RbPaTe$_{2}$Cl in P2$_{1}$/m, No. 11 by r²SCAN+rVV10 => mean Bader charge (Rb) 0.83 e, mean Bader charge (Pa) 2.03 e, mean Bader charge (Te) -1.07 e, mean Bader charge (Cl) -0.72 e